Simulation summary

| formula | symmetry | functional | result |
|---|---|---|---|
| C₁₅H₁₄BrNO | P1̄ | r2SCAN+rVV10 | E_f -0.06 eV/atom |
| ErNiGe3 | Cmmm | r²SCAN | shortest Ni–Ge bond length 2.26 Å; shortest Er–Ge bond length 3.04 Å |